At the transition-state theory on r²SCAN+rVV10 level, the reaction MoOF4 → MoF4* + O* at a full inhibitor layer of butanethiol (bound by BuSH → C4H9S* + ½ H2; 6.1 per nm²), less one molecule per cell, on bare W(110) surface (A = 1.48 nm², P = 10 Pa) (remark: not checked against measurements; from a constrained structure, not a true saddle; the adsorbed precursor is ionized, so this holds only at about one per cell; the rate leaves out the wait in a deeper state, so may be far too fast; the reference layer relaxed to a lower form; the top may be a constrained point on the way into the layer; with estimated vibrations) shows an Arrhenius parameter E$_a$ for the rate constant from the adsorbed state at 400 °C of 0.25 eV, a log10 of the prefactor of the reaction from the adsorbed state in s⁻¹ at 400 °C of 12.2 and a base-10 logarithm of the unimolecular rate constant from the adsorbed state in s⁻¹ at 400 °C of 10.3. According to transition-state theory on r²SCAN+rVV10, the reaction [C4H9S]* + Hf(NMe2)4 → NMe2* + [C4H9S]Hf(NMe2)3 (Hf(NMe2)4 = tetrakis(dimethylamido)hafnium) at a full inhibitor layer of butanethiol (bound by BuSH → C4H9S* + H*; 3.6 per nm²), less one molecule per cell, on CoSi$_2$(111) (bare, Si-Co-Si termination) (A = 1.10 nm², P = 10 Pa) (remark: not checked against measurements; with estimated vibrations) has a log10 of the prefactor of the reaction from the adsorbed state in s⁻¹ at 250 °C of 7.4 and a base-10 logarithm of the unimolecular rate constant from the adsorbed state in s⁻¹ at 250 °C of -5.6. At the transition-state theory on HSE06-D3(BJ)//r²SCAN+rVV10 level, H2 adsorbed on a full inhibitor layer of acetic acid (bound by AcOH + OH* → C2H3O2* + H2O; 4.1 per nm²) on OH-terminated a-MoO$_3$ (4.1 OH/nm²) as a model for molybdenum native oxide (lateral cell area: 1.46 nm²) (remark: r2SCAN+rVV10 missed its lab check on layers' densities and losses; one patch of a glass that a learned potential made; the reference surface relaxed to a lower form) shows a log10 k$_{des}$ (k$_{des}$ in s⁻¹) for desorption of the intact molecule at 150 °C of 12.8, a log10 k$_{des}$ (k$_{des}$ in s⁻¹) for desorption of the intact molecule at 250 °C of 12.8, a log10 k$_{des}$ (k$_{des}$ in s⁻¹) for desorption of the intact molecule at 350 °C of 12.8 and a log10 k$_{des}$ (k$_{des}$ in s⁻¹) for desorption of the intact molecule at 450 °C of 12.7. According to transition-state theory on rev-vdW-DF2//r²SCAN+rVV10, RuO4 adsorbed on a full inhibitor layer of butyltrihydroxysilane (bound by Si(nBu)(OH)3 → SiC4H11O3* + ½ H2; 5.1 per nm²), less one molecule per cell, on bare Ru(0001) (1.57 nm² cell, gas at 10 Pa) (remark: not checked against measurements; the adsorbed precursor is ionized, so this holds only at about one per cell; the reference layer relaxed to a lower form; with estimated vibrations) has a log10(equilibrium coverage) of the molecularly adsorbed species at 250 °C, as a fraction of sites and with reactions neglected of -2.5. According to rev-vdW-DF2//r²SCAN+rVV10, the reaction HfCp2Me2 → HfC11H13* + CH3* (HfCp2Me2 = bis(cyclopentadienyl)dimethylhafnium) at a full inhibitor layer of acetic acid (bound by AcOH → C2H3O2* + ½ H2; 6.7 per nm²), less one molecule per cell, on bare Cu(111) surface (lateral cell area: 1.48 nm²) (remark: not checked against measurements; an unconfirmed saddle; the inhibitors move aside, over an unknown barrier) has an apparent activation energy relative to the separated reactants of 1.48 eV, an activation barrier relative to the adsorbed state of 1.95 eV and a shift of the transition-state energy by the inhibitor, inhibited less uninhibited surface, each at its best site of 1.42 eV. At the rev-vdW-DF2//r²SCAN+rVV10 level, tricarbonyl(2,3-dimethylbutadiene)ruthenium adsorbed on TiN(111), with a full layer of F in the places of the next N (0.93 nm² cell) (remark: not checked against measurements) shows an adsorption energy for molecular (undissociated) adsorption, negative if favourable of -0.46 eV. According to transition-state theory on r²SCAN+rVV10, the reaction RuCpEt(CO)2 → Ru(C5H5)(CO)2* + Et* (RuCpEt(CO)2 = dicarbonyl(cyclopentadienyl)(ethyl)ruthenium) on bare cubic TaN(100), distorted (1.54 nm² cell, gas at 10 Pa) (remark: this method missed its lab check on sticking probabilities; a structure isn't fully relaxed; the ideal slab's distortion is peculiar to this cell) has a log10 of the site-normalized net reaction rate in s⁻¹ at 150 °C, with competing channels neglected of 4.2, a log10 of the site-normalized net reaction rate in s⁻¹ at 250 °C, with competing channels neglected of 4.2, a log10 of the site-normalized net reaction rate in s⁻¹ at 350 °C, with competing channels neglected of 4.1 and a log10 of the site-normalized net reaction rate in s⁻¹ at 450 °C, with competing channels neglected of 4.1. According to optB88-vdW//r²SCAN+rVV10, the reaction [C6H5N]H* + Ru(EtCp)2 → [C6H5N]Ru(EtCp)* + EtCpH (Ru(EtCp)2 = bis(ethylcyclopentadienyl)ruthenium) at a full inhibitor layer of aniline (bound by aniline → C6H6N* + ½ H2; 3.0 per nm²), less one molecule per cell, on bare Rh(111) surface (lateral cell area: 0.99 nm²) (remark: not checked against measurements; its electronic state is in doubt; r2SCAN+rVV10's magnetism here may be an artefact) has a reaction energy from the separated reactants to the adsorbed products of 0.66 eV. According to transition-state theory on ωB97M-V//r²SCAN+rVV10, tetrakis(dimethylamido)hafnium adsorbed on a full inhibitor layer of (dimethylamino)trimethylsilane (bound by SiMe3(NMe2) + H* → SiC3H9* + C2H7N; 3.3 per nm²) on Si$_{0.5}$Ge$_{0.5}$(100) surface with each dimer's Si bearing OH and its Ge bearing H, on alternate sides of the dimer row (lateral cell area: 1.22 nm²) (remark: not checked against measurements; one random arrangement of the alloy; with estimated vibrations) has a log10 k$_{des}$ (k$_{des}$ in s⁻¹) for desorption of the intact molecule at 150 °C of 12.0. At the r²SCAN+rVV10 level, tetrakis(dimethylamido)hafnium adsorbed on a full inhibitor layer of butanal (bound by butanal → C4H7O* + ½ H2; 6.1 per nm²), less one molecule per cell, on bare Co(0001) surface (lateral cell area: 1.47 nm²) (remark: the reference layer relaxed to a lower form) shows a closest approach of the molecule's H to any inhibitor C atom of 2.75 Å, a z(Hf, precursor) − z(top heavy atom, undisturbed layer) of 3.6 Å and a Bader charge of the adsorbate of 0.01 e. At the transition-state theory on ωB97M-V//r²SCAN+rVV10 level, H2 adsorbed on Si(100)-(2×1), with one H on each dimer atom, carrying the product of Mo(PhEt)2 → Mo(PhEt)* + PhEt (with further changes of bonds) (lateral cell area: 1.18 nm²) (remark: not checked against measurements; the precursor's own reaction is doubtful) shows a log10 k$_{des}$ (k$_{des}$ in s⁻¹) for desorption of the intact molecule at 150 °C of 12.9, a log10 k$_{des}$ (k$_{des}$ in s⁻¹) for desorption of the intact molecule at 250 °C of 13.0, a log10 k$_{des}$ (k$_{des}$ in s⁻¹) for desorption of the intact molecule at 350 °C of 13.0 and a log10 k$_{des}$ (k$_{des}$ in s⁻¹) for desorption of the intact molecule at 450 °C of 13.0. According to r²SCAN+rVV10, the reaction MoOF3* + H2 → MoHF3(OH)* on amorphous WO3 with 4.1 OH per nm² (a model of tungsten's native oxide), carrying the product of O-H* + MoOF4 → O-MoOF3* + HF (1.46 nm² cell) (remark: not checked against measurements; one patch of a glass that a learned potential made; the precursor's own reaction is doubtful) has an E(adsorbed products) − E(separated reactants), with the surface annealed of 0.87 eV. At the r²SCAN+rVV10 level, H2 adsorbed on a full inhibitor layer of ethanol (bound by EtOH + OH* → C2H5O* + H2O; 4.7 per nm²) on amorphous Ta$_2$O$_5$ with 4.7×10¹⁴ OH/cm² (lateral cell area: 1.27 nm²) (remark: one patch of a glass that a learned potential made; the slab has a lower form) shows a change in surface dipole moment per simulation cell upon adsorption (positive when its positive end faces outward) of -0.02 e Å, a zero-point energy correction to the adsorption energy of 0.05 eV and a harmonic-limit adsorption entropy at 250 °C, 1 bar of -72 J/(mol K). According to r²SCAN+rVV10, the reaction C4H10N* + H2 → BuNH2 + H* at a full inhibitor layer of butylamine (bound by BuNH2 → C4H10N* + ½ H2; 5.9 per nm²) on bare Mo(110) surface (lateral cell area: 1.54 nm²) (remark: this method missed its lab check on layers' densities and losses; a barrierless path may exist; a higher saddle may lie on the way) has an apparent activation energy relative to the separated reactants of 0.21 eV and a largest barrier from a minimum on the path itself of 1.63 eV. At the optB88-vdW//r²SCAN+rVV10 level, the reaction O-H* + Ru(tmm)(CO)3 → O-Ru(CO)3(tmm·H)* (Ru(tmm)(CO)3 = tricarbonyl(trimethylenemethane)ruthenium) on hydroxylated rutile SnO$_2$(110), with 4.7 terminal OH and 4.7 bridging OH per nm² (lateral cell area: 1.29 nm²) (remark: r2SCAN+rVV10 missed its lab check on barriers; a lower path may exist; other bonds change too; sensitive to the slab's thickness) shows an activation barrier relative to the adsorbed state of 1.16 eV and an apparent activation energy relative to the separated reactants of 0.52 eV. At the transition-state theory on rev-vdW-DF2//r²SCAN+rVV10 level, MoO2Cl2 adsorbed on a full inhibitor layer of butylphosphonic acid (bound by BuPO3H2 → PC4H10O3* + ½ H2; 4.8 per nm²), less one molecule per cell, on bare Pt(111) surface (A = 1.67 nm², P = 10 Pa) (remark: not checked against measurements; the reference layer relaxed to a lower form; with estimated vibrations) shows a log10(equilibrium coverage) of the molecularly adsorbed species at 400 °C, as a fraction of sites and with reactions neglected of -2.9.